Computed values

crystal  space group  case  theory  remark  result
BeCd2O3  Imm2  on the lattice of BeZn2O3  DFT-HSE06  -  calculated E_gap 2.29 eV
Hf6NiGe2  P-62m  -  MS-PBEl  -  density of states within about 0.2 eV of the Fermi energy 0.859 states/eV per atom
BaSrIr2Ge6  Amm2  -  DFT (LDA)  -  calculated E_gap 0.00 eV
Ga7N2P4As  R3m  -  DFT-r2SCAN  -  heat of formation -0.31 eV atom⁻¹
BaLuO6I  P312  +1% isotropic strain within the (0001) plane  DFT-HSE06  -  unit-cell parameter a 5.607 angstrom; length of lattice vector c 5.525 angstrom; crystallographic density Dx 5.908 g/cm³; mean nearest-neighbour (NN) spacing 2.015 angstrom; minimum first-shell distance around O 1.881 angstrom; longest O bond length in the first coordination shell 1.881 angstrom
Cd3ZnSe2Te2  R3m  -  optPBE-vdW  -  minimum optical phonon frequency ω_min at the Γ point (imaginary modes negative) 22.36 cm⁻¹
Co2Ga3  P-3m1  -  DFT-PBEsol  -  K0 157 GPa
Cs3RbAg2P2  Pm  -  DFT-r2SCAN  doubtful  static dielectric constant κ 11.7
Ca3Cu2Ga  P4/mmm  -  DFT-r2SCAN  -  elastic modulus C33 69.95 GPa; elastic modulus C44 28.18 GPa; isotropic Poisson ratio (VRH) 0.259; aggregate compressional wave velocity VP 4.366 km/s; vt (polycrystal) 2.489 km/s; ΘD (elastic) 290.6 K
Au2CaSnS3Te  Cm  -  DFT-HSE06  -  calculated E_gap 1.59 eV
LuAlSi2O7  C2  -  r2SCAN+D3(BJ)-ATM  -  electron effective mass m* 0.47 m₀
Al2Ga2GeAs2Se  C2  -  DFT (LDA)  doubtful: it includes the strain energy of another functional's geometry  heat of formation -0.34 eV atom⁻¹